DFT results

Q: What does r2SCAN give for Ga6N2P3As (space group P3m1) (+3% biaxial strain in the (0001) plane)?
A: The perpendicular strain ε⊥ along the (0001) normal is -1.221 %.

Task: estimate the r2SCAN result for Mg5Ba3Ge4 (space group P-43m).
Answer: volume 30.0 Å³ per atom

Q: What does PBEsol give for Zn2CdBeS4 (space group R3m) (+3% biaxial strain in the (0001) plane)?
A: The total (electronic + ionic) dielectric constant is 9.9.

Task: estimate the r2SCAN result for SnInCu (space group F-43m).
Answer: mean density of states in a window of roughly ±0.2 eV centred on EF 0.344 states/eV per atom, Fermi-surface average of vF 11.64 10⁵ m/s, unscreened plasma energy averaged over polarisation directions 7.665 eV and direction-averaged ρλ 10.27 10⁻¹⁶ Ω m²

Q: What does evGW@r2SCAN give for Tl3TeBr (space group C2/m) (+1.5% biaxial strain in the (100) plane)?
A: The computed VBM–CBM gap is 1.16 eV.

Q: What does r2SCAN give for Al2La6O (space group Fm-3m) (+0.75% uniaxial strain along [110])?
A: The mean density of states in a window of roughly ±0.2 eV centred on EF is 0.912 states/eV per atom, the energy difference ΔE with respect to the unstrained lattice is 0.321 meV/atom and the axial stress under uniaxial loading (tensile positive) is 0.474 GPa.

Q: What does PBEsol give for ZnCd3S3Te (space group Pm) (-1% biaxial strain in the (010) plane)?
A: The volume is 25.2 Å³ per atom.

Task: estimate the PBEsol result for Cu4Na2K2TeSe3 (space group Cm).
Answer: volume 22.6 Å³ per atom